Calculated properties

## rhombohedral PdCo in R$\bar{3}$m
PBE results
length of lattice vector a: 2.683 angstrom
cell length c: 12.87 angstrom

## rhombohedral Zr$_2$Hf$_2$CN$_3$ in R3m, (11$\bar{2}$0) facet, 8.1 Å film
PBEsol results
surface formation energy: 3.1 J m⁻²